DFT results

* P63/mcm Ti5Si3(10-10) on P63/mmc Ru2B3(10-10): r2SCAN+rVV10 work of separation 5.20 J/m², shortest distance across 2.13 Å, contact potential -1.32 eV
* Fm-3m InTe(111) on R-3m Bi3Se4(0001): r2SCAN+rVV10 work of separation 0.565 J/m², shortest distance across 3.08 Å, contact potential -0.682 eV